Computed values

Within r²SCAN+rVV10 with HSE06 band edges, P-3m1 Mg3Sb2(10-11) on Fddd RuAl2(001) is found to have a VBM of Mg3Sb2 relative to RuAl2 of -0.88 eV and a CBM of Mg3Sb2 relative to RuAl2 of -0.95 eV.
Within r²SCAN+rVV10 with HSE06 band edges, a HfO2 (001) (Pbca)/CdS (11-20) (P63mc) junction is found to have a VBM of HfO2 relative to CdS of -1.67 eV and a CBM of HfO2 relative to CdS of 2.15 eV.
Within r²SCAN+rVV10 with HSE06 band edges, a MoO3 (100) (Pnma)/GaAs (110) (F-43m) junction is found to have a VBM of MoO3 relative to GaAs of -3.15 eV and a CBM of MoO3 relative to GaAs of -1.26 eV.
Within r²SCAN+rVV10 with HSE06 band edges, a CdTe (110) (F-43m)/CoF2 (100) (P42/mnm) junction is found to have a VBM of CdTe relative to CoF2 of 1.95 eV and a CBM of CdTe relative to CoF2 of -1.72 eV.